When GeTaCSn [P3m1, #156] (at a pressure of 2 GPa) is calculated with DFT (PBEsol), the DOS near E<sub>F</sub> (about ±0.4 eV) is 0.470 states/eV per atom.

When Mo<sub>2</sub>Si<sub>5</sub>C<sub>7</sub> [R3m, #160] (+2% biaxial strain parallel to (0001)) is calculated with DFT (PBEsol), the DOS near E<sub>F</sub> (about ±0.4 eV) is 0.261 states/eV per atom, the E<sub>strain</sub> is 11.91 meV atom⁻¹ and the average in-plane normal stress (+ tensile, − compressive) is 8.535 GPa.